DFT results

| Formula | Symmetry | Method | net magnetization [Bohr magnetons per atom] |
|---|---|---|---|
| Ti5Fe3C | P4/mmm, tetragonal | DFT-PBEsol | 0.00 |
| Cu4IrO4 | I4/m | DFT-r2SCAN | 0.00 |